We ran PET-MAD-S 1.6 (machine-learned potential) on Ba$_{2}$Cd$_{2}$BiAsF$_{2}$ (P4mm, tetragonal) (SL with (m, n) = (1, 1)) and found that its formation enthalpy is -2.03 eV atom⁻¹.
When a sheet of TaS$_{2}$ is calculated with PBE+rVV10L (remark: doubtful: it includes the strain energy of another functional's geometry), the formation enthalpy is -1.06 eV atom⁻¹.
When K2TlInO2Se2 (Pmm2) (2 + 2 superlattice) is calculated with LAK (remark: doubtful: it includes the strain energy of another functional's geometry), the formation enthalpy is -1.05 eV atom⁻¹.
We ran DFT-LDA on ScNbRuFe (P4mm, tetragonal) (remark: doubtful: it includes the strain energy of another functional's geometry) and found that its formation enthalpy is -0.37 eV atom⁻¹.
We ran LAK on CsSnBrI$_{2}$ perovskite (P4/mmm, tetragonal) (remark: doubtful: it includes the strain energy of another functional's geometry) and found that its formation enthalpy is -1.26 eV atom⁻¹.
We ran r²SCAN on ThAg$_{2}$ (P6/mmm, hexagonal) and found that its formation enthalpy is -0.16 eV atom⁻¹.
When a sheet of WSSe is calculated with vdW-DF-cx (remark: doubtful: it includes the strain energy of another functional's geometry), the formation enthalpy is -0.69 eV atom⁻¹.
When ordered Hf$_{0.5}$Zr$_{0.5}$N (P$\bar{6}$m2, hexagonal) is calculated with optB88-vdW (remark: doubtful: it includes the strain energy of another functional's geometry), the formation enthalpy is -1.92 eV atom⁻¹.
We ran GGA-PBEsol on FeCoPdNi (Pmmm, orthorhombic) and found that its formation enthalpy is -0.01 eV atom⁻¹.
When MnCoPtNi (Pmmm, orthorhombic) is calculated with PET-OMat-S (machine-learned potential), the formation enthalpy is -0.17 eV atom⁻¹.
We ran GGA-PBE on Nb$_{4}$AlGaC$_{2}$ (P$\bar{6}$m2, hexagonal) (SL with (m, n) = (3, 3)) and found that its formation enthalpy is -0.60 eV atom⁻¹.
When ordered W$_{0.5}$Mo$_{0.5}$S$_{2}$ (P$\bar{6}$m2, hexagonal) is calculated with AM05 (remark: doubtful: it includes the strain energy of another functional's geometry), the formation enthalpy is -0.85 eV atom⁻¹.
We ran PET-MAD-S 1.6 (machine-learned potential) on In2AlAs2Sb (P3m1) and found that its formation enthalpy is -0.36 eV atom⁻¹.
When CsRbCa$_{2}$Y$_{2}$Te$_{6}$ (Amm2, orthorhombic) (SL with (m, n) = (1, 1)) is calculated with GGA-PBEsol (remark: doubtful: it includes the strain energy of another functional's geometry), the formation enthalpy is -1.28 eV atom⁻¹.
When Y4SbBi3 (Pm-3m) is calculated with rVV10 (remark: doubtful: it includes the strain energy of another functional's geometry), the formation enthalpy is -0.95 eV atom⁻¹.
We ran PET-OMat-S (machine-learned potential) on LaCo2Ge2 (I4/mmm) and found that its formation enthalpy is -0.59 eV atom⁻¹.